DFT results

| Crystal | Space group | Method | Remark | E_mix (ref. Ru₃HgC and Ru₃HgB, both Pm-3m) [meV atom⁻¹] |
|---|---|---|---|---|
| Ru9Hg3B2C | P-3m1 | AM05 | doubtful: it includes the strain energy of another functional's geometry | 2.321 |